We ran PBE+D3(BJ) on TaMo₃S₆Se₂ in Imm2 (+1% uniaxial strain parallel to [100]) and found that its volume is 18.3 Å³/atom.
We ran DFT (PBEsol) on yttrium tantalate in P-4m2 (4.5 GPa) and found that its change in volume is -2.236 %.